Calculated properties

r²SCAN-D4//ωB97X-D3(BJ) gives the gas-phase oxidative addition Ir(Me-amd)(CO)2 + CH4 → IrH(Me-amd)(CH3)(CO)2 (Me-amd: N,N'-dimethylacetamidinate) (remark: the same calculation in ωB97M-V missed its lab check on transition metals' reaction enthalpies) a 298 K reaction enthalpy of 40.3 kJ/mol.

RPBE on rescaled r²SCAN geometries predicts that a free-standing 2.27 nm thick (110) film of MoSi2 [I4/mmm] (10 atomic layers, 300 K, current along [1-10]) (remark: not checked against measurements) has a ballistic conductance per unit width for a Fermi level shift of -0.2 eV of 5.00 G₀/nm, a ballistic conductance per unit width for a Fermi level shift of -0.1 eV of 4.68 G₀/nm, a ballistic conductance per unit width for a Fermi level shift of +0.1 eV of 10.1 G₀/nm and a ballistic conductance per unit width for a Fermi level shift of +0.2 eV of 9.86 G₀/nm.

rev-vdW-DF2 predicts that the surface reaction CH3CH2OH* → CH2CH2OH* + H* on the (111) face of iridium at an initial methylcyclopentadienyl (MeCp) coverage of 1.9 nm⁻² (cell cross-section 1.61 nm^2) (remark: not checked against measurements) has a ΔE of reaction with adsorbates at infinite separation of -0.11 eV.

RPBE ΔSCF on r²SCAN+rVV10 geometries predicts that a surface Mo atom (bonded to O and 10 Mo, and to N of the adsorbate; 0.9 Å below the adsorbate-free surface's top heavy atom) beside the adsorbed product of the step SiH3(NiPr2) → SiH3* + NiPr2* on 0.5 ML O(3-fold hollow)/Mo(110)-(2×1) (0.89 nm⁻² coverage) (remark: its lab check passed, but had no case like this; the product may have lower forms) has a BE(Mo 3d5/2) relative to the Fermi edge with single-line experimental calibration of 228.17 eV and a Mo 3d5/2 BE shift from the substrate signal of 0.28 eV.

transition-state theory with Eckart tunneling on ωB97M-V//ωB97X-D3(BJ) gives the protonolysis reaction Nb(OH)F4(g) + H2O(g) → Nb(OH)2F3(g) + HF(g) (remark: this method missed its lab check on rates) a log₁₀ of the rate coefficient in cm³ molecule⁻¹ s⁻¹ at 100 °C in the high-pressure limit of -15.2, a log₁₀ of the rate coefficient in cm³ molecule⁻¹ s⁻¹ at 200 °C in the high-pressure limit of -14.9, a log₁₀ of the rate coefficient in cm³ molecule⁻¹ s⁻¹ at 300 °C in the high-pressure limit of -14.7 and a log₁₀ of the rate coefficient in cm³ molecule⁻¹ s⁻¹ at 400 °C in the high-pressure limit of -14.5.

r²SCAN+rVV10 gives (Li, Nb) co-doped layered hexagonal GaN with 16.7% Li and 16.7% Nb on the cation sites, layers held flat (fully relaxed Ga32Li8Nb8N48 supercell, one special quasi-random structure) (remark: not checked against measurements; a structure has almost no gap, so the k-mesh may be too coarse) an energy relative to the wurtzite phase of 165.7 meV per formula unit.

HSE06 hybrid DFT gives Ba on Al's site in Ga3AlP4 [P-43m] (an ordered alloy) a distance between Ba and its nearest neighbor P in the +1 charge state of 2.82 Å, an off-center distance of the Ba dopant, charge state +1 of 0.87 Å, a distance between Ba and its nearest neighbor P in the 0 charge state of 2.82 Å, an off-center distance of the Ba dopant, charge state 0 of 0.80 Å, a distance between Ba and its nearest neighbor P in the -1 charge state of 2.87 Å and an off-center distance of the Ba dopant, charge state -1 of 0.61 Å.

HSE06 hybrid DFT gives Hf on Al's site next to interstitial N in wurtzite AlN [P63mc] (charge +1, spin 1/2, about C1 symmetry, nucleus: Al with 4 N at 1.85 to 1.87 Å, 2.75 Å from the atom with the most spin) (remark: the isotropic part lacks core polarization) an isotropic component of the aluminum-27 hyperfine interaction of 57.1 MHz and a ²⁷Al dipolar hyperfine coupling b (A_∥ = a_iso + 2b) of 7.27 MHz.

r2SCAN meta-GGA gives a Sb-for-Ti substitution in Ti2CN [I4_1/amd, No. 141] (chemically ordered alloy) (remark: not checked against measurements) a heat of solution of antimony (references: bulk Sb and bulk Ti) of 7.61 eV.

r²SCAN on r²SCAN+rVV10 geometries gives a surface Zr atom (bonded to 6 O, and to Se of the adsorbate; 0.8 Å below the adsorbate-free surface's top heavy atom; one of 2 alike) beside reacted H2Se (split into HSe (on Zr) and H (on O)) on pristine monoclinic ZrO2(-111) (0.75 nm⁻² coverage) (remark: other products may be lower) a ground-state Bader charge of Zr of 2.61 e, a Bader charge of Zr with the core hole (hole charge included) of 2.60 e and an initial-state Zr 3d5/2 CLS range over like atoms (max − min) of 0.25 eV.

HSE06 hybrid DFT gives Si on Al's site in θ-Al2O3 [C2/m] (charge 0, spin 1/2, on the Al site with 4 O at a mean 1.77 Å, about C1 symmetry, nucleus: O with 3 Al at 1.77 to 1.85 Å, 3.22 Å from the atom with the most spin) (remark: this charge is never the stable one) an isotropic part of the ¹⁷O hyperfine tensor of -45.6 MHz, a uniaxial hyperfine constant b of the oxygen-17 nucleus (A∥ = a + 2b) of -3.91 MHz, a ¹⁷O nuclear quadrupole coupling e²Qq/h of 2.88 MHz, a η of 0.10, an integrated spin magnetization in the atom's Voronoi volume of 0.036 electrons and a PAW-sphere s spin population of the atom of 0.005 electrons.

PW6B95-D3(BJ)//ωB97X-D3(BJ) (ωB97X-V for some structures) predicts that the product complex of the gas-phase ligand exchange Ni(tmeda)Cl2 + Al(CH3)3 → Ni(tmeda)(CH3)Cl + Al(CH3)2Cl (triplet; tmeda: tetramethylethylenediamine) (remark: not checked against measurements) has a 298 K enthalpy referenced to the isolated reactants of -104.3 kJ/mol.

rev-vdW-DF2 predicts that a single boron adatom supported on monolayer ZrS2 in the 1T phase (remark: the same calculation in r2SCAN+rVV10 missed its lab check on barriers) has a minimum activation energy for surface diffusion by hopping of 0.654 eV.

LAK on r²SCAN geometries predicts that InGaZnO4:Sn (R3m) at a doping concentration of 7.7×10²⁰ cm⁻³ (6.25% of Zn replaced) (non-SOC calculation, crystal with distinct Ga and Zn layers, ordered array of charge-neutral dopants, undoped lattice constants from r2SCAN) (remark: not checked against measurements; the Fermi level is uncertain) has a Fermi energy measured from the bottom of the conduction band of 1.375 eV.

ωB97M-V/SMD//B3LYP-D4 gives the aqueous cleavage of the Si-H bond of SiH3-H by water (helped by NH3) (3 further explicit waters, etchant at 1 mol/L, associative path) (remark: this method missed its lab check; rough, as its top isn't a saddle) a largest free energy barrier at 25 °C measured from the reactants or any preceding minimum of 94.3 kJ/mol, a lg(k/s⁻¹) per bond from Eyring theory at 25 °C and c(etchant) = 1 mol/L of -3.7 and a base-10 logarithm of the second-order rate constant per bond in L/(mol·s) from the Eyring equation at 25 °C and infinite dilution of -3.7.

r2SCAN meta-GGA gives an ordered alloy with Sc on 1 of 16 Ru sites in Ru [P63/mmc] (neutral Ru15Sc cell of symmetry P-6m2, in tension along [0001], other stresses relaxed) (remark: run without spin, though a magnetic state lies lower at the highest stress) an interatomic distance for the most elongated Ru–Ru neighbor pair under 12.5% tensile strain of 3.066 Å, an interatomic distance for the most elongated Ru–Ru neighbor pair under 15% tensile strain of 3.158 Å and an interatomic distance for the most elongated Ru–Ru neighbor pair under 17.5% tensile strain of 3.240 Å.

RPBE gives diffusion of the pair of substitutional Si and a vacancy on Ni sites along the coincidence interface of NiAl(110) with Si-terminated 3C-SiC(111) (10:14 lattice match, 10.9° rotation, strains of 1.4% and -0.6% in SiC) (remark: the same calculation in r2SCAN missed its lab check; an idealized interface; the defect's lowest form includes an antisite, and might come apart) a defect segregation energy with respect to bulk NiAl (negative = bound) of -1.12 eV.

GGA-PBEsol predicts that the band of the bend of OH bonded to Ga and In (the lower in wavenumber of 2 such; one mode per cell) at the reacting site before the step O-AlCl2* + H2O → O-AlCl(OH)* + HCl (earlier: AlCl3 monomer binds at O-H and loses Cl as HCl) on amorphous InGaZnO4 with 6.9 OH per nm² (1.2 nm² cell) (remark: not checked against measurements; one small patch, and a learned potential made the glass; rough, from few k-points) has an infrared intensity per cell, sum of the two in-plane polarizations of 73 km/mol.

GGA-PBEsol gives a 5-atom Zn cluster on the bare RuAl(110) surface (lowest-energy geometry found, no chemical reaction with the support) (remark: the same calculation in r2SCAN+rVV10 missed its lab check; a larger cell may hold a lower, longer shape) an energy cost of splitting off one atom as an isolated adatom of 0.31 eV.

PW6B95-D3(BJ)//ωB97X-D3(BJ) (ωB97X-V for some structures) gives an intermediate of the gas-phase ligand exchange MoCl5 + Al(N(CH3)2)3 → Mo(N(CH3)2)Cl4 + Al(N(CH3)2)2Cl (doublet, with both the old and the new bonds) (remark: not checked against measurements) a 298 K enthalpy referenced to the isolated reactants of -154.1 kJ/mol.

r2SCAN meta-GGA predicts that BAs [F-43m, No. 216] (fully relaxed (001)[100] shear deformation) has a relative volume change at 21% shear strain of 1.8 %, a relative volume change at 24.5% shear strain of 2.4 %, a relative volume change at 28% shear strain of 2.8 %, a relative volume change at 31.5% shear strain of 3.2 %, a relative volume change at 35% shear strain of 3.7 % and a relative volume change at 37.2% shear strain of 3.6 %.

r²SCAN ΔSCF on r²SCAN+rVV10 geometries gives a C atom (bonded to 3 F and C; one of 2 alike) of intact adsorbed hexafluoroacetylacetone (enol) on Al(111) (clean surface) (0.91 nm⁻² coverage) (remark: not checked against measurements) a core-level C 1s binding-energy shift (relative to C bonded to 3 F and C in gaseous Hhfac, a mean over 2 such atoms, after adding the adsorbate-free surface's work function) of -2.75 eV, an initial-state part of the C 1s shift (relative to C bonded to 3 F and C in gaseous Hhfac, a mean over 2 such atoms, after adding the adsorbate-free surface's work function) of -0.82 eV and a final-state (screening) part of the C 1s shift (relative to C bonded to 3 F and C in gaseous Hhfac, a mean over 2 such atoms, after adding the adsorbate-free surface's work function) of -1.93 eV.

LAK ΔSCF on r²SCAN geometries predicts that a Zn atom (neighbours O at 1.92, 2.05 and 2.12 Å; H at 1.63 Å; nearest metal Zn at 2.95 Å; 1.63 Å from the defect) at an O vacancy holding one H (charge +1; as H on metal; the missing O was bonded to 4 Zn; nearest metals Zn at 1.8 Å, Zn at 1.9 Å, Zn at 2.6 Å, Zn at 2.7 Å and Zn at 3.1 Å) in amorphous gallium-zinc oxide (1:5 Ga:Zn) (remark: not checked against measurements; a learned potential made the glass; without the cell's charged background, about 0.2 eV higher per unit of positive charge) has a XPS chemical shift ΔE_b of the Zn 2p level relative to its mean in the defect-free film of 0.79 eV.

r²SCAN+rVV10 predicts that the ligand transfer F* + SOCl2 → Cl* + SOFCl, which hands Cl to a top Si atom (originally bonded to 3 O and 1 F) on amorphous SiO2 with 4.1 F/nm² (1.45 nm^2 surface supercell) (remark: one patch of a glass that a learned potential made; the surface is metastable, as it has a lower form) has an interatomic Cl-Si distance in the activated complex (bond made by the reaction) of 2.10 Å, an interatomic S-F distance in the activated complex (bond made by the reaction) of 2.00 Å, an interatomic S-Cl distance in the activated complex (bond cleaved by the reaction) of 2.64 Å, an interatomic F-Si distance in the activated complex (bond cleaved by the reaction) of 2.22 Å and a lower bound on the imaginary frequency of the transition state of 204 1/cm.